DFT results

| Formula | Case | Theory | Remark | C-Ge bond length of the newly formed bond in the product [Å] |
|---|---|---|---|---|
| otherwise clean Ge(001)-(2×1) surface | reaction GaCH3* → Ga* + CH3* (decomposition of an adsorbed fragment; the group's CH3 moves to a surface Ge atom that is two bonds from its site) bridging the two atoms of one dimer (Ge and Ge), 2.56 nm² supercell | r2SCAN+rVV10 | the surface rearranged as it relaxed | 1.97 |